{"compound": "aqueous [MoO2(C2H5O2)(OH)(H2O)]", "system": "octahedral, singlet, ligand bound by 1 alcohol O and 1 alcohol OH, protonated at coordinated alcohol O; ligand, in any protonation state: ethylene glycol", "method": "B3LYP-D4/C-PCM with 12 explicit outer waters", "number of hydrogen bonds accepted from the outer waters": 5}